First-principles data

Q: What does vdW-DF-cx give for substitutional Ni in lonsdaleite Ge (on 1 of 48 sublattice sites) (remark: doubtful: it includes the strain energy of another functional's geometry)?
A: The substitutional energy is 1.1 eV.

Q: What does r2SCAN give for a neutral W monovacancy (site 2 of 2) in W2TiMoTe8 in P3m1, trigonal (36-site supercell, all Δμ = 0 relative to the elemental phases) (remark: doubtful: it includes the strain energy of another functional's geometry)?
A: The E_f is 3.1 eV.

Q: What does HISS give for MgFe6P4 in P-6m2, hexagonal?
A: The incompressibility is 252 GPa.

Task: estimate the HSE06 result for Bi substituting for Nb in C15 NbCo2 in Fd-3m (1 in 8).
Answer: DOS within ~0.4 eV of EF 0.760 states/eV per atom

Q: What does r²SCAN+SOC give for a Ge-for-Pt substitution in CaF2-type PtAl2 (on 1 of 16 sublattice sites)?
A: The DOS within ~0.4 eV of EF is 0.354 states/eV per atom.

Task: estimate the PBEsol result for Pb3Ti2SnO9 in Cm.
Answer: directionally averaged hole effective mass (harmonic mean) 0.610 m_e

Task: estimate the PET-OMat-S (machine-learned potential) result for a neutral Al-on-Co antisite (next to 12 Co) in Co7Al in Fm-3m, cubic (32-atom simulation cell, Al-rich chemical potentials).
Answer: E_f -1.1 eV

Task: estimate the PBEsol result for a neutral interstitial O atom in Ba2MgF6 in P-3m1, trigonal (27-site supercell, all Δμ = 0 relative to the elemental phases).
Answer: E_f 3.2 eV

Task: estimate the PET-OMat-S (machine-learned potential) result for Hf6Fe2CoN6 in Fmmm, orthorhombic.
Answer: incompressibility 241 GPa

Task: estimate the r2SCAN result for Te substituting for Sb in Fr3K2AgSb2 in R-3m (1 in 8) (remark: doubtful).
Answer: substitutional energy -0.2 eV

Q: What does HSE06 give for rock-salt InAs in Fm-3m, cubic?
A: The DOS within ~0.4 eV of EF is 0.492 states/eV per atom.

Q: What does r2SCAN give for a slab cut parallel to the (010) plane of MgIn3Sn2 (thickness: approx. 14 Å, indexing: ordered cell) (remark: doubtful)?
A: The DOS within ~0.2 eV of EF is 0.488 states/eV per atom.

Task: estimate the PBEsol result for the Hf4Fe (100) surface in I4/m, tetragonal (11.5 Å thick film).
Answer: surface energy γ 2.1 J/m2

Task: estimate the HSE06 result for the (11-20) surface of RbEuS2 in R-3m (8.3 Å film).
Answer: ionization potential (IP) 4.9 eV

Q: What does r2SCAN give for the Ag2MnCr2S6 (010) surface in C2/m, monoclinic (5.1 Å thick film) (remark: doubtful: the cell's symmetry or starting geometry may have kept it from a lower structure)?
A: The nearest-neighbor distance averaged over all atoms is 2.306 angstrom, the separation of the film's two opposite outermost atomic planes is 3.427 angstrom and the separation of the closest pair of atoms is 2.261 angstrom.

Task: estimate the SOGGA11 result for CuRh5Al9 in R3, rhombohedral.
Answer: atomic volume 16 A^3/atom

Task: estimate the PBEsol result for Au4InSi in P-1.
Answer: formation energy from the elements -0.1 eV per atom

Q: What does r2SCAN give for the AuBi (10-10) surface in P6_3/mmc, hexagonal (4.0 Å thick film)?
A: The nearest-neighbor distance averaged over all atoms is 2.831 angstrom, the separation of the film's two opposite outermost atomic planes is 1.998 angstrom and the separation of the closest pair of atoms is 2.790 angstrom.

Q: What does r2SCAN give for a neutral Be monovacancy (site 1 of 2) in Be2Cd2Zn3S7 in Cm, monoclinic (42-atom host supercell) (remark: doubtful: the moment doesn't fit the electron count, so bands are partly filled on this k-mesh)?
A: The M_tot per cell is 1.417 Bohr magnetons and the largest local spin magnetic moment μ_spin is 0.270 Bohr magnetons.

Q: What does HISS give for the La2Rh2Zn (001) surface in C2/c, monoclinic (7.7 Å thick film) (remark: doubtful: it includes the strain energy of another functional's geometry)?
A: The surface energy γ is 1.2 J/m2.

Task: estimate the LDA result for CaPb2Te3 in Immm, orthorhombic.
Answer: directionally averaged hole effective mass (harmonic mean) 0.152 m_e

Task: estimate the HISS result for TaNbPd12Zn2 in I4/mmm.
Answer: atomic volume 15 A^3/atom

Task: estimate the r²SCAN+D4+SOC result for the AlB2-type UB2 (10-11) surface (11.0 Å thick film).
Answer: surface energy γ 3.0 J/m2

Task: estimate the PBEsol result for a neutral Sr vacancy (12-fold site) in Sr2Pd5P2 in P4/mmm (36-atom cell).
Answer: DOS within ~0.4 eV of EF 0.465 states/eV per atom